DFT results

rutile GeO2 (P42/mnm), Li substituting for Ge, 1 in 8 by GAM → net spin magnetic moment per cell 2.969 μB, maximum site-projected spin moment 0.327 μB
ordered Mg₀.₅Cd₀.₅Se (P4̄m2), arsenic on the selenium site (As_Se), 1 in 16 by PBEsol+SOC → net spin magnetic moment per cell 0.975 μB, maximum site-projected spin moment 0.217 μB, highest atom-resolved orbital moment mL in absolute value 0.051 μB
Mo1 O6 Ti1 V2 (R3), tantalum on the titanium site (Ta_Ti), 1 in 4 by N12 (remark: doubtful) → net spin magnetic moment per cell 8.999 μB, maximum site-projected spin moment 1.566 μB
SC16 GaAs (Pa3̄), vanadium on the gallium site, 1 in 16 by PBEsol → net spin magnetic moment per cell 2.028 μB, maximum site-projected spin moment 1.740 μB
O7 Si2 Sr1 Ti1 (Cmcm), iron on the silicon site (Fe_Si), 1 in 8 by WC → net spin magnetic moment per cell 4 μB, maximum site-projected spin moment 3.018 μB
ordered WSSe₀.₅Te₀.₅ (P3m1), neutral sulfur vacancy defect (Vac_S) (site 3 of 4), 36-atom cell by rVV10 (remark: doubtful) → net spin magnetic moment per cell 0.103 μB, maximum site-projected spin moment 0.022 μB
vacancy-ordered double perovskite Rb₂PtCl₆ (Fm3̄m), strontium on the rubidium site (Sr_Rb), 1 in 8 by PBEsol (remark: doubtful) → net spin magnetic moment per cell 0.200 μB, maximum site-projected spin moment 0.023 μB
Al2 Fe1 Li1 O6 (C2/m), manganese on the iron site (Mn_Fe), 1 in 5 by PBEsol+U (remark: not the ground state) → net spin magnetic moment per cell 14 μB, maximum site-projected spin moment 2.895 μB
RbNiC2N2Cl (I4/mmm), neutral C-on-Cl antisite, 28-atom cell by OFR2 → net spin magnetic moment per cell 3.001 μB, maximum site-projected spin moment 1.526 μB
spinel ZnGa2O4 (Fd-3m), Nb substituting for Zn, 1 in 4 by N12 (remark: doubtful: the moment doesn't fit the electron count, so bands are partly filled on this k-mesh) → net spin magnetic moment per cell 2.117 μB, maximum site-projected spin moment 1.448 μB
wolframite-type ScNbO4 (P2/c), In substituting for Nb, 1 in 4 by PBEsol → net spin magnetic moment per cell 2 μB, maximum site-projected spin moment 0.298 μB
C (P6/mmm), nitrogen on a lattice site (N_C), 1 in 36 by r2SCAN (remark: doubtful) → net spin magnetic moment per cell 0.375 μB, maximum site-projected spin moment 0.035 μB
polar orthorhombic ZrO₂, hydrogen on the oxygen site (H_O) (4-fold site), 6.25% H by AM05 → net spin magnetic moment per cell 0.959 μB, maximum site-projected spin moment 0.167 μB
TlCrO2Cl2 (Pmm2), Co substituting for Cr, 1 in 4 by rVV10 → net spin magnetic moment per cell 11 μB, maximum site-projected spin moment 2.383 μB
rocksalt RbBr (Fm3̄m), oxygen on the bromine site (O_Br), 1 in 16 by PBEsol → net spin magnetic moment per cell 1 μB, maximum site-projected spin moment 0.964 μB
ordered In₀.₅Al₀.₅N (Pmn2₁), neutral indium vacancy defect (Vac_In) (site 1 of 2), 32-atom cell by r2SCAN+D4 → net spin magnetic moment per cell 3 μB, maximum site-projected spin moment 0.646 μB
ordered Ga₀.₅Al₀.₅Te₀.₅S₀.₅ (P3m1), bismuth on the tellurium site (Bi_Te), 1 in 9 by LDA (remark: doubtful) → net spin magnetic moment per cell 0.416 μB, maximum site-projected spin moment 0.128 μB
FeZrBr6 (C2/m), Te substituting for Br (site 2 of 2), 1 in 24 by LDA → net spin magnetic moment per cell 0.994 μB
Mg3 O4 V1 (Cmmm), lithium on the magnesium site (Li_Mg) (site 1 of 2), 1 in 12 by r2SCAN (remark: doubtful) → net spin magnetic moment per cell 0.469 μB, maximum site-projected spin moment 2.266 μB
wolframite-type MgMoO₄, scandium on the molybdenum site (Sc_Mo), 1 in 4 by PBEsol → net spin magnetic moment per cell 3 μB, maximum site-projected spin moment 0.627 μB
WMoSTe3 (Cm), V substituting for W, 1 in 4 by rVV10 (remark: doubtful: it relaxed to a cell whose proportions differ from the given one's by over 8%) → net spin magnetic moment per cell 0.544 μB, maximum site-projected spin moment 0.221 μB
wolframite-type ZnWO₄, silicon on the tungsten site (Si_W), 1 in 4 by PBEsol → net spin magnetic moment per cell 2 μB, maximum site-projected spin moment 0.517 μB
Ir1 Ni1 Y2 (P4/mmm), iron on the nickel site (Fe_Ni), 1 in 8 by PBEsol (remark: doubtful) → net spin magnetic moment per cell 1.307 μB
Cd1 Cl2 S1 Sn1 (Cmcm), selenium on the chlorine site (Se_Cl), 1 in 12 by LDA (remark: doubtful: the moment doesn't fit the electron count, so bands are partly filled on this k-mesh) → net spin magnetic moment per cell 0.848 μB, maximum site-projected spin moment 0.270 μB